DFT results

DFT-r2SCAN gives barium yttrium silicide (BaYSi<sub>4</sub>) [#191] a density of 4.259 g/cm³, a mean distance to the nearest neighbour of 2.655 Å, a lattice constant a of 4.095 Å, a lattice constant c of 18.18 Å and a mean distance from the Y site to its 12 nearest neighbours of 3.098 Å.

DFT-r2SCAN predicts that ScRuZn<sub>5</sub> intermetallic [#123] has a volume of 16.6 Å³/atom.